Simulation summary

C15 LaMg2 [Fd-3m], (100) surface, ending in half a plane of Mg over La by DFT-r2SCAN => work function φ 3.18 eV